crystal  space group  system  functional  remark  near-Fermi-level density of states (DOS, window half-width ≈ 0.2 eV) [states/eV per atom]
NiAgIn3  P3m1  (11-20) surface, 7.0 Å film  DFT (PBE)  doubtful  0.483
AuCuSn2  Pnnm  -  DFT (PBEsol)  -  0.324
211 MAX phase Zr2AlC(11-20)  -  slab thickness = 8.2 Å  DFT (PBEsol)  -  0.705
dhcp K(10-10)  P6_3/mmc  slab thickness = 4.1 Å  DFT (r2SCAN)  -  0.791